Within r2SCAN+rVV10, Li3PaS4 (P2/c) is found to have a closest approach in energy of the top valence band to the next lower band around the VBM of 0.00 eV, a smallest principal effective mass of holes of 1.00 m_0, a hole effective mass in the heaviest direction of 8.49 m_0, an energy separation between the VBM and the opposite-spin valence band edge of 0.00 eV and a vertical energy spacing from the valence band edge to the next band below of 0.16 eV.
Within r2SCAN+U, Ni16SnSi15O48 (P1) is found to have a closest approach in energy of the top valence band to the next lower band around the VBM of 0.07 eV and an energy separation between the VBM and the opposite-spin valence band edge of 0.04 eV.